First-principles data

HSEsol run on Mn₅O₈ in R-3m, #166, neutral missing Mn atom (site 2 of 3), 26-site supercell finished: M_tot per cell = 31 Bohr magnetons, maximum local spin moment = 4.229 Bohr magnetons